## FeAl3Si2 [Pbcn], manganese replacing iron, sublattice concentration 1/4
DFT-LDA results
density of states within about 0.4 eV of the Fermi level: 0.290 states/eV per atom

## WMoRuNi [Pmm2]
DFT (PBEsol) results
density of states within about 0.4 eV of the Fermi level: 0.958 states/eV per atom

## BaPd2Bi3 [R-3m]
HSE06 hybrid DFT results
density of states within about 0.4 eV of the Fermi level: 0.309 states/eV per atom

## Hf3GaC [Cmcm], manganese replacing hafnium (14-fold site), 5.56% Mn substitution
r2SCAN meta-GGA results
density of states within about 0.4 eV of the Fermi level: 0.501 states/eV per atom
spin polarisation near the Fermi level: 1.38 %
net spin moment of the cell: 2.988 μB
largest spin moment on one atom: 3.453 μB

## TiNiZnIn [F-43m], neutral nickel vacancy, 32-atom simulation cell
r2SCAN meta-GGA results
density of states within about 0.4 eV of the Fermi level: 0.516 states/eV per atom

## NbAu2Ag [Cm]
r2SCAN meta-GGA results
density of states within about 0.4 eV of the Fermi level: 0.569 states/eV per atom

## La5AuSn2 [Pbam]
HSE06 hybrid DFT results
density of states within about 0.4 eV of the Fermi level: 0.693 states/eV per atom

## ZrTaSn2Se8 [P2/m]
r2SCAN+D3(BJ) results
density of states within about 0.4 eV of the Fermi level: 0.222 states/eV per atom

## ZrTe2 [P63mc], As substituting for Te (site 2 of 2), 1 in 16
DFT-LDA results
remark: doubtful: the average over energy may be far from the value at the Fermi level itself, and can even change the other way
density of states within about 0.4 eV of the Fermi level: 0.313 states/eV per atom

## Ca2Zn3GaGe4 [P-4m2]
DFT (PBEsol) results
density of states within about 0.4 eV of the Fermi level: 0.237 states/eV per atom

## Li2OsCl6 [R-3], nickel replacing lithium, sublattice concentration 1/8
r2SCAN meta-GGA results
density of states within about 0.4 eV of the Fermi level: 0.289 states/eV per atom
spin polarisation near the Fermi level: -96.69 %
net spin moment of the cell: 9 μB
largest spin moment on one atom: 1.583 μB

## Sc3Rh2Sn [P4/mmm]
r2SCAN meta-GGA results
density of states within about 0.4 eV of the Fermi level: 0.463 states/eV per atom

## Sc2PdCuAl4 [Amm2], titanium replacing scandium (next to 10 Al and 3 Cu), sublattice concentration 1/8
HSE06 hybrid DFT results
density of states within about 0.4 eV of the Fermi level: 0.274 states/eV per atom

## TiTa2Ru5Al2 [P4/mmm], Fe substituting for Ru (next to 8 Al), 10% Fe
HSE06 hybrid DFT results
density of states within about 0.4 eV of the Fermi level: 0.188 states/eV per atom

## HfSbS4, sheet
r2SCAN+SOC results
density of states within about 0.4 eV of the Fermi level: 0.251 states/eV per atom

## Ba3NbFe2O9 [P-3m1], neutral iron vacancy, 30-atom simulation cell
r2SCAN meta-GGA results
remark: doubtful: the average over energy may be far from the value at the Fermi level itself, and can even change the other way
density of states within about 0.4 eV of the Fermi level: 0.137 states/eV per atom
spin polarisation near the Fermi level: 40.78 %

## Ba3In2Bi2Sb2 [Cm]
AM05 results
density of states within about 0.4 eV of the Fermi level: 0.240 states/eV per atom

## BaCuNiP4 [I-4m2]
DFT-LDA results
density of states within about 0.4 eV of the Fermi level: 0.245 states/eV per atom

## Ag2CoSn3Se8 [R-3m]
r2SCAN meta-GGA results
density of states within about 0.4 eV of the Fermi level: 0.188 states/eV per atom
spin polarisation near the Fermi level: 67.15 %
largest spin moment on one atom: 1.096 μB

## Pd6Au5In [Immm], neutral indium-on-palladium antisite (next to 6 Au, 2 In and 4 Pd), 36-atom simulation cell
DFT (PBEsol) results
density of states within about 0.4 eV of the Fermi level: 0.405 states/eV per atom

## Pt5Ag6 [Cm], palladium replacing platinum (next to 8 Ag and 4 Pt), sublattice concentration 1/15
HSE12s results
density of states within about 0.4 eV of the Fermi level: 0.344 states/eV per atom

## SrCa3Mg [Pm-3m], Li substituting for Mg, 1 in 6
MS0 results
density of states within about 0.4 eV of the Fermi level: 0.967 states/eV per atom

## Sr5InGa5 [P-6m2]
DFT (PBEsol) results
density of states within about 0.4 eV of the Fermi level: 0.557 states/eV per atom

## Ti2V2GeSi [P4mm], neutral Ti vacancy (next to 1 Ge and 4 Si), 24-atom cell
DFT (PBEsol) results
density of states within about 0.4 eV of the Fermi level: 0.724 states/eV per atom

## 2H-NbSe2, arsenic replacing selenium, sublattice concentration 1/16
HSE06+D3(BJ) results
remark: doubtful: the cells may differ in a second way, such as a distortion that only some of them made, so their differences needn't come from the stated change
density of states within about 0.4 eV of the Fermi level: 0.528 states/eV per atom

## Ca2Pt3PdAl4 [P-4m2], Au substituting for Pt (4-fold site), 1 in 12
r2SCAN-L results
density of states within about 0.4 eV of the Fermi level: 0.489 states/eV per atom

## Co2ZrSi2 [I4/mmm], In substituting for Co, 10% In
N12 results
density of states within about 0.4 eV of the Fermi level: 0.632 states/eV per atom

## Y4AgSeS2 [P2/m], neutral selenium-on-sulfur antisite (site 1 of 2), 32-atom simulation cell
SOGGA11 results
density of states within about 0.4 eV of the Fermi level: 0.537 states/eV per atom

## WMoSiGe3 [Amm2]
DFT-LDA results
density of states within about 0.4 eV of the Fermi level: 0.224 states/eV per atom

## CaMg4Rh [Pmma], silver replacing magnesium (6-fold site), sublattice concentration 1/16
LAK results
density of states within about 0.4 eV of the Fermi level: 0.470 states/eV per atom

## TiMnTe4 [P-3m1]
HSE06 hybrid DFT results
density of states within about 0.4 eV of the Fermi level: 0.349 states/eV per atom
spin polarisation near the Fermi level: 56.65 %
largest spin moment on one atom: 3.982 μB

## ScHfPd4Ga2 [P-6m2], neutral interstitial oxygen, 32-atom simulation cell
TASK results
density of states within about 0.4 eV of the Fermi level: 0.444 states/eV per atom